Q: What does r2SCAN+rVV10 give for hexagonal Sr3C14O3 in P-6?
A: The magnetization M is 0.0 μB per atom.

Q: What does r2SCAN give for orthorhombic Sm4RhSn4 in Pnma (remark: 4f moments left out)?
A: The magnetization M is 0.0 μB per atom.